Computed values

compound & space group & system & theory & shortest Rh–Te separation, defect charge 0 [Å] & displacement of Rh from the lattice site in charge state 0 [Å] \\
\hline
monoclinic BiSbTe₃ & P2/m, no. 10 & Rh-for-Bi substitution, ordered phase of the alloy & DD-RSH-CAM & 2.67 & 0.35 \\
alpha-Sb₂Te₃ & - & Rh-for-Sb substitution & r²SCAN+rVV10 & 2.69 & 0.32 \\